DFT results

Formula & Space group & Method & Remark & Highest infrared-active longitudinal optical mode frequency [cm-1] \\
\hline
Lu3NbO7 & P-1 & DFT-r2SCAN & - & 756 \\
Pd$_2$OF$_2$ & I4$_1$/amd & DFT-r2SCAN & - & 703 \\
NaZnP & P4/nmm & DFT-r2SCAN & - & 321 \\
GeVMoO$_6$ & Pc & r2SCAN+U and HSE06 & - & 791 \\
sodium tetrahydroxyborate & P2$_1$/c & r2SCAN and r2SCAN+rVV10 & - & 3784 \\
Cs$_5$SiP$_3$ & Pnma & r2SCAN and r2SCAN+rVV10 & - & 527 \\
CaAl2S4 & Cccm & DFT-r2SCAN & - & 523 \\
Yb2O2(CN2) & P-3m1 & r2SCAN and HSE06 & - & 2246 \\
WAl$_2$O$_6$ & P$\bar{3}$1m & DFT-r2SCAN & - & 859 \\
La$_3$O$_3$S & R$\bar{3}$ & DFT-r2SCAN & - & 494 \\
Sn$_2$FeZnO$_6$ & P1 & r2SCAN+U and HSE06 & - & 671 \\
Ca10Si3O12(SO4)3F2 & P-6 & DFT-r2SCAN & has imaginary modes & 1189 \\
scandium tellurate & P321 & DFT-r2SCAN & - & 795 \\
ZrCuKS$_3$ & Cmcm & DFT-r2SCAN & - & 336 \\
CdHgS$_2$ & P3m1 & r2SCAN and r2SCAN+rVV10 & - & 297 \\
Ba2GeSe2S2 & P21/m & r2SCAN and r2SCAN+rVV10 & - & 409 \\
IrF4 & Fdd2 & r2SCAN and HSE06 & - & 713 \\
TmRbS$_2$ & R$\bar{3}$m & r2SCAN and r2SCAN+rVV10 & - & 301 \\
PtScTaO6 & P42nm & DFT-r2SCAN & - & 815 \\
SnPt$_2$Se$_6$ & C2/m & r2SCAN and r2SCAN+rVV10 & - & 238 \\
pyrochlore Sc$_2$Mn$_2$O$_7$ & - & PBEsol+U & - & 727 \\
wurtz-stannite MnCu$_2$SiSe$_4$ & - & r2SCAN and HSE06 & - & 425 \\
SnCoMgO$_4$ & Imma & r2SCAN+U and HSE06 & - & 693 \\
MoGd$_6$O$_{12}$ & R$\bar{3}$ & r2SCAN and HSE06 & - & 682 \\
cubic rubidium hexafluoromanganate(IV) & - & r2SCAN+U and HSE06 & - & 676 \\
Ta2O5 & Pmmn & DFT-r2SCAN & - & 1007 \\
RuCa$_2$F$_8$ & C2/m & r2SCAN and HSE06 & - & 731 \\
Sr3Al2MoO9 & P-3m1 & DFT-r2SCAN & - & 828 \\
lithium hexafluorophosphate & R$\bar{3}$ & DFT-r2SCAN & - & 934 \\
Ca2FeAl2Si3O12(OH) & P21/m & r2SCAN+U and HSE06 & - & 3547 \\
Sn$_2$Ag$_3$Ge$_3$P$_6$ & I$\bar{4}$3m & DFT-r2SCAN & - & 375 \\
BiSiF$_7$ & P2$_1$ & DFT-r2SCAN & - & 834 \\